1. wurtzite gallium mononitride, (Va$_{\mathrm{Ga}}$–Sc$_{\mathrm{Ga}}$) defect complex, -2 charge state, S = 1/2, symmetry close to C1: DFT-HSE06 net spin on all the Ga atoms -0.01 electrons, net spin on all the N atoms 1.01 electrons, net spin on all the Sc atoms 0.00 electrons